Computed values

α-GeTe in R3m, (11-20) surface, 12.5 Å film | GGA-PBEsol | electron affinity χ 4.14 eV [lab value: GeTe (R3m): electron affinity = 4.2 eV (2e+20 carriers per cm³, from Al-Al2O3-GeTe junction, tunnelling)]
InGaO3 (indium gallium oxide) in R-3, #148, (0001) surface plane, 18.8 Å slab | PW91 | electron affinity χ 4.54 eV
WS3 (tungsten sulfide) in P4/ncc, #130, two-dimensional (2D) nanosheet, 2-layer slab | r2SCAN+D3(BJ) | electron affinity χ 4.75 eV
CdI2-type HfS2, two-dimensional (2D) nanosheet, 2-layer slab | r2SCAN+D3(BJ) | electron affinity χ 5.09 eV